Simulation summary

At the DFT (PBEsol) level, TiO in F$\bar{4}$3m, cubic shows a formation energy of -2.2 eV/atom. In the lab, TiO (phase not stated) shows a formation enthalpy of -518.4 kJ/mol (298 K).

At the rev-vdW-DF2 level, AuS in C2/m, monoclinic shows a formation energy of -0.1 eV/atom.

At the r²SCAN+rVV10 level, Ta4Os2NiPdSn4 in I-4 shows a formation energy of -0.3 eV/atom.

At the r2SCAN meta-GGA level, Nb$_{3}$RhCo$_{4}$Ir$_{4}$ in P2/m, monoclinic (remark: doubtful: the cells may be in different spin or electronic states, so their differences needn't come from the stated change) shows a formation energy of -0.4 eV/atom.

At the DFT-LDA level, Mo$_{2}$Pt$_{2}$Se$_{5}$Te$_{3}$ in P3m1, trigonal (remark: doubtful: it includes the strain energy of another functional's geometry) shows a formation energy of -0.2 eV/atom.

At the DFT (PBEsol) level, Li$_{5}$HCl$_{4}$ in I4/mmm, tetragonal shows a formation energy of -1.5 eV/atom.

At the PBEsol+D3(BJ) level, BaHTeI in P6$_{3}$mc, hexagonal (remark: doubtful: it includes the strain energy of another functional's geometry) shows a formation energy of -1.1 eV/atom.

According to DFT (PBEsol), Y$_{3}$BiO$_{7}$ in Cmcm, orthorhombic has a formation energy of -2.9 eV/atom.